Within mBEEF, an Ag2AlBSe4(100) slab [I-4] (t_film = 11.5 Å) (remark: doubtful: it includes the strain energy of another functional's geometry) is found to have a surface energy per unit area of 0.58 J/m2.

A neutral Mo-on-Te antisite (next to 3 Mo) in WMo3S4Te4 [Pmm2] (24-atom cell, from the pure elements) was studied in MACE-MPA-0 (machine-learned potential) (remark: doubtful: it includes the strain energy of another functional's geometry), where its E_form equals 3.22 eV.

Within DFT-PBEsol, Ba2Ag [I4/mmm] is found to have an elastic Debye temperature θ_D of 135.4 K.

A neutral Mo vacancy (8-fold site) in MoSTe3W [Pm] (24-site supercell) was studied in r2SCAN+rVV10, where its mean outward relaxation of the nearest neighbours around the defect equals 0.046 Å and its largest host-atom relaxation distance equals 0.535 Å.

Sn-site In in potassium tin hydride (KSnH) [P-1] (1/12 substitution) was studied in TM (remark: doubtful: it includes the strain energy of another functional's geometry), where its substitution energy E_sub equals 0.82 eV.

Within DFT-r2SCAN, Cu-site Be in Cu3Au-type Cu3Pt (1/24 substitution) is found to have an a of 3.674 Å, a mean distance between the dopant and its 12 nearest neighbours of 2.570 Å and a volume change per atom of -0.763 %.

ruthenium palladium nickel germanide (Ru3Pd2Ni3Ge8) [Pm] was studied in DFT-PBEsol, where its electronic density of states near the Fermi level (within about 0.4 eV) equals 0.319 states/eV per atom.

lanthanum palladium zinc germanide (La2Pd3ZnGe4) [C222] was studied in SOGGA11, where its electronic density of states near the Fermi level (within about 0.4 eV) equals 0.412 states/eV per atom.